First-principles data

| Compound | Symmetry | Theory | Remark | Result | observed |
|---|---|---|---|---|---|
| F$_7$Fe$_2$ | I4/mmm | r2SCAN+U | - | site magnetic moment (max.) 4.09 Bohr magnetons; saturation magnetization 0.00 T; magnetic energy difference ΔE = E$_{other}$ − E$_{FM}$ (lowest-energy other order) -157 meV per magnetic atom | - |
| CoNiSn$_2$U$_2$ | P$\bar{4}$m2 | GGA-PBE | - | volumetric mass density 10.71 g/cm³; E$_{hull}$ (compound itself excluded from the hull) 68 meV atom⁻¹; cohesive energy 4.93 eV per atom; electronic DOS g(E$_F$) 2.40 per eV per atom | - |
| LiPH3Cl | P21/m | r2SCAN+rVV10 | - | magnetization M 0.00 Bohr magnetons per atom | - |
| BeNiS2 | P42/mmc | r2SCAN+rVV10 | - | magnetization M 0.00 Bohr magnetons per atom | - |
| hexagonal Mn3OsH | P63/mmc | r²SCAN | - | magnetization M 0.00 Bohr magnetons per atom | - |
| Ba$_2$CsInO$_9$Pa$_2$ | P4/mmm | r²SCAN | - | magnetization M 0.00 Bohr magnetons per atom | - |
| GeKMgS$_3$ | Cm | HSE | - | calculated minimum direct band gap 3.71 eV | - |
| BeLiN | R3m | HSE | - | bulk modulus K at the HSE06 level 119 GPa; shear modulus (HSE06) 100 GPa; elastic modulus E at the HSE06 level 235 GPa | - |
| Ba$_2$O$_6$ReSc | Fm$\bar{3}$m | GGA-PBE | - | magnetization M 0.00 Bohr magnetons per atom | - |
| Fe$_7$Ge | Im$\bar{3}$m | r²SCAN | - | magnetization M 2.26 Bohr magnetons per atom | - |
| monoclinic Na2CoSiO4 | Pc | r²SCAN | the magnetic order is undecided | site magnetic moment (max.) 2.43 Bohr magnetons; saturation magnetization 0.00 T; magnetic energy difference ΔE = E$_{other}$ − E$_{FM}$ (lowest-energy other order) 0.0 meV per magnetic atom | Na2CoSiO4 (phase not stated): ordered moment = 2.7 μB (for Co, 1.2 K) |
| Cl$_2$Cs$_2$I$_4$Ti | I4/mmm | r2SCAN+rVV10 | - | enthalpy of formation -1.61 eV per atom | - |
| AgIn$_2$NaTe$_4$ | I$\bar{4}$2m | r2SCAN+rVV10 | - | volumetric mass density 5.13 g/cm³; cohesive energy 2.93 eV per atom | - |
| F$_5$FeRb | Immm | r2SCAN+U | - | mean atomic volume 15.2 Å3/atom | - |
| B$_4$Re$_4$U | P4$_2$/nmc | r²SCAN | - | calculated energy band gap 0.00 eV | - |
| Cl$_2$NaTl | Fd$\bar{3}$m | r2SCAN+rVV10 | - | mean atomic volume 26.7 Å3/atom | - |
| Ag$_2$F$_{15}$V$_2$ | P$\bar{1}$ | r2SCAN+U | - | magnetization M 0.00 Bohr magnetons per atom | - |
| H$_6$LiMnTi | F$\bar{4}$3m | HSE | - | calculated energy band gap 2.38 eV | - |
| O$_{12}$Si$_3$Sr$_3$Tb$_2$ | Ia$\bar{3}$d | r²SCAN | - | enthalpy of formation -3.41 eV per atom | - |
| Ca$_2$CdMgS$_4$ | R$\bar{3}$m | HSE | - | calculated minimum direct band gap 4.07 eV | - |
| TlAlF4·H2O | P-1 | r²SCAN | - | mean atomic volume 12.4 Å3/atom | - |
| Ge$_2$InLiP$_4$ | I$\bar{4}$ | HSE | - | calculated energy band gap 1.91 eV | - |
| Ag$_3$S$_4$Sb | R3c | a learned potential, harmonic, on a structure that the potential relaxed and DFT didn't | - | lowest Γ-point optical phonon frequency from a machine-learned potential (negative if imaginary) 33 cm-1; maximum phonon frequency at Γ from a machine-learned interatomic potential (no NAC) 386 cm-1; phonon ω$_{min}$ over cell-doubling q (ML potential, < 0 if imaginary) 25 cm-1; imaginary soft-mode frequency from an ML potential (most negative value, 0 if none) 0 cm-1; maximum phonon frequency (machine-learning potential) 398 cm-1; average phonon frequency from a machine-learning interatomic potential 170 cm-1 | - |
| K$_5$Mn$_6$Sb$_6$ | Cmm2 | GGA-PBE | - | enthalpy of formation -0.17 eV per atom | - |
| KCoO2 | P4/nmm | r2SCAN+U | - | calculated minimum direct band gap 1.89 eV | - |
| Ag$_2$SnTe$_3$ | Imm2 | HSE | - | mean atomic volume 33.8 Å3/atom | - |
| AlBeMn$_3$Si$_4$ | Fdd2 | GGA-PBE | - | enthalpy of formation -0.36 eV per atom | - |
| Ga$_2$In$_3$Na$_8$Tl$_3$ | R3m | r²SCAN | - | enthalpy of formation -0.17 eV per atom | - |
| GdBiSb4 | P21/m | r²SCAN | - | magnetization M 0.00 Bohr magnetons per atom | - |
| BNb$_2$Sb$_3$Ti$_3$ | P6$_3$/mcm | r²SCAN | - | magnetization M 0.00 Bohr magnetons per atom | - |
| GeI$_2$La$_2$ | R$\bar{3}$m | r2SCAN+rVV10 | - | volumetric mass density 5.35 g/cm³; E$_{hull}$ (compound itself excluded from the hull) -16 meV atom⁻¹; cohesive energy 4.58 eV per atom | - |
| CoKMnP$_2$ | P4/nmm | r²SCAN | - | enthalpy of formation -0.60 eV per atom | - |